DFT results

Task: estimate the SOGGA result for SnSi6C (Pm) (-2.25% biaxial strain in the (100) plane).
Answer: strain energy E_s 13.76 meV per atom and average in-plane stress (σ_xx + σ_yy)/2 (tensile > 0) -5.532 GPa

Task: estimate the HSE06 result for YTaAs (I4/mmm) (+0.75% biaxial strain in the (001) plane).
Answer: strain energy E_s 2.127 meV per atom and average in-plane stress (σ_xx + σ_yy)/2 (tensile > 0) 2.051 GPa

Q: What does LDA give for wurtzite MgSe (P63mc) (+1.2% biaxial strain in the (10-10) plane)?
A: The strain energy E_s is 1.561 meV per atom and the average in-plane stress (σ_xx + σ_yy)/2 (tensile > 0) is 0.797 GPa.

Q: What does r²SCAN+SOC give for CaIn2PbBr6 (R3) (-1.5% [0001] uniaxial strain)?
A: The strain energy E_s is 0.232 meV per atom and the longitudinal stress in uniaxial tension (+) or compression (−) is -0.134 GPa.

Task: estimate the PET-OMat-S (machine-learned potential) result for CuNiGe3O8 (Cm) (-1.5% (100) biaxial strain).
Answer: strain energy E_s 5.772 meV per atom and average in-plane stress (σ_xx + σ_yy)/2 (tensile > 0) -5.865 GPa

Q: What does PBEsol give for ZrO2 (P42/nmc) (+1.5% shear strain between [100] and [001])?
A: The strain energy E_s is 0.287 meV per atom and the shear component of the stress tensor is 0.471 GPa.

Task: estimate the MACE-MPA-0 (machine-learned potential) result for Cd6Zn2SSe7 (P3m1) ((0001)-plane biaxial strain: +4.5%, cell clamped out of plane).
Answer: strain energy E_s 32.17 meV per atom and average in-plane stress (σ_xx + σ_yy)/2 (tensile > 0) 3.737 GPa

Task: estimate the r2SCAN result for Na2PtSe2 (Cmc21) (+2.4% uniaxial strain along [010]).
Answer: strain energy E_s 1.325 meV per atom and longitudinal stress in uniaxial tension (+) or compression (−) 0.762 GPa

Task: estimate the HSE06 result for α-Sn (Fd-3m) ((110)-plane biaxial strain: +1%, cell clamped out of plane).
Answer: strain energy E_s 2.302 meV per atom and average in-plane stress (σ_xx + σ_yy)/2 (tensile > 0) 1.025 GPa

Q: What does r2SCAN give for InAl3P2As2 (Amm2) (+1.2% [100] uniaxial strain)?
A: The strain energy E_s is 1.163 meV per atom and the longitudinal stress in uniaxial tension (+) or compression (−) is 1.359 GPa.

Task: estimate the r2SCAN result for Li2HgSiSe2Te2 (Fmm2) (+1.2% shear strain between [010] and [100]).
Answer: strain energy E_s 0.108 meV per atom and shear component of the stress tensor 0.109 GPa

Task: estimate the r2SCAN result for GeSi2 (P3m1) (+2.4% [0001] uniaxial strain).
Answer: strain energy E_s 6.605 meV per atom and longitudinal stress in uniaxial tension (+) or compression (−) 4.256 GPa

Task: estimate the PET-OMat-S (machine-learned potential) result for Sr2CaIn3Bi6 (C2/m) (shear strain of +3% between the [001] and [010] directions).
Answer: strain energy E_s 1.050 meV per atom and shear component of the stress tensor 0.351 GPa

Task: estimate the PBEsol result for RbMgAgTe2 (I-4m2) (-0.5% [001] uniaxial strain).
Answer: strain energy E_s 0.074 meV per atom and longitudinal stress in uniaxial tension (+) or compression (−) -0.155 GPa

Task: estimate the r2SCAN result for cubic diamond (C) (uniaxially strained by +2.4% along [111], zero transverse strain).
Answer: strain energy E_s 11.84 meV per atom and longitudinal stress in uniaxial tension (+) or compression (−) 27.23 GPa

Task: estimate the PET-OMat-S+D3(BJ) (machine-learned potential) result for 2H-WSe2 (P63/mmc) (+4.5% shear strain between [11-20] and [0001]).
Answer: strain energy E_s 1.904 meV per atom and shear component of the stress tensor 0.607 GPa